HSE06 gives rhombohedral RbIBr₂ (R-3m, no. 166) (+1.2% uniaxial strain along [0001]) an average transverse strain of -0.622 %.

r2SCAN gives trigonal ordered Ga₀.₇₅Al₀.₂₅N (P3m1, no. 156) (-0.8% uniaxial strain along [0001]) an average transverse strain of 0.159 %.

HSE06 gives Ruddlesden-Popper Ba2SnO4 (I4/mmm) (+1% uniaxial strain along [110]) an average transverse strain of -0.216 %.

HSE06 gives hexagonal K₄Na₂SbBi (P-6m2, no. 187) (-1.2% uniaxial strain along [1-100]) an average transverse strain of 0.253 %.

r2SCAN+D3(BJ) predicts that tetragonal V₂Se (P4/nmm, no. 129) (+0.8% uniaxial strain along [001]) has an average transverse strain of -0.060 %.

PBEsol predicts that tetragonal AgAlGeS₄ (I-4, no. 82) (+2% uniaxial strain along [001]) has an average transverse strain of -0.930 %.

HSE06 predicts that Mg2SnSiN4 (I-42m) (+1% uniaxial strain along [001]) has an average transverse strain of -0.305 %.

HSE06+D3 gives rhombohedral ordered Hf₀.₇₅Zr₀.₂₅S₂ (R-3m, no. 166) (+1.2% uniaxial strain along [1-100]) an average transverse strain of -0.233 %.

r2SCAN predicts that tetragonal Pd₅Ag₂Te (I4mm, no. 107) (+1.2% uniaxial strain along [001]) has an average transverse strain of -0.553 %.

PBEsol gives tetragonal PtF₄ (I4₁md, no. 109) (+1.5% uniaxial strain along [110]) an average transverse strain of -1.146 %.

PBEsol gives tetragonal RhCo₄Ga₅ (P4/mmm, no. 123) (+1% uniaxial strain along [001]) an average transverse strain of -0.406 %.

PBEsol predicts that TaFe6Ga (P4/mmm) (+1.5% uniaxial strain along [001]) has an average transverse strain of -0.567 %.

r2SCAN predicts that trigonal ScGaAl₂O₆ (P-3m1, no. 164) (-3% uniaxial strain along [0001]) has an average transverse strain of 0.844 %.

r2SCAN predicts that NbV5 (P-3m1) (-1% uniaxial strain along [0001]) has an average transverse strain of 0.415 %.

r2SCAN predicts that hexagonal Ni₃Sn (P6₃/mmc, no. 194) (+3% uniaxial strain along [11-20]) has an average transverse strain of -0.898 %.

r2SCAN gives AlAgF6 (R-3) (-2% uniaxial strain along [0001]) an average transverse strain of 0.937 %.

r2SCAN gives BaMg2Au2 (I4/mmm) (-0.75% uniaxial strain along [001]) an average transverse strain of 0.257 %.

PBEsol gives tetragonal K₂MnCl₄Br₂ (I4/mmm, no. 139) (-1.2% uniaxial strain along [001]) an average transverse strain of 0.452 %.

r2SCAN predicts that tetragonal ZrTi₂Si₂ (P4/mbm, no. 127) (-3% uniaxial strain along [001]) has an average transverse strain of 0.702 %.

r2SCAN predicts that tetragonal TaP (I4₁md, no. 109) (+1% uniaxial strain along [001]) has an average transverse strain of -0.251 %.

PBEsol gives CrPt (P4/mmm) (-3% uniaxial strain along [001]) an average transverse strain of 0.952 %.

HSE06 predicts that RaAgSF (P4/nmm) (-1.5% uniaxial strain along [001]) has an average transverse strain of 0.512 %.

r2SCAN gives CuAl2-type Mo₂B (-0.5% uniaxial strain along [001]) an average transverse strain of 0.151 %.

HSE06 gives tetragonal Al₂SSe₂ (I4₁md, no. 109) (-1.2% uniaxial strain along [110]) an average transverse strain of 0.515 %.